DFT results

With r²SCAN, we obtain for monoclinic hafnium tantalum carbide HfTa$_5$C$_4$ in C2/m, monoclinic a formation energy of -0.68 eV/atom.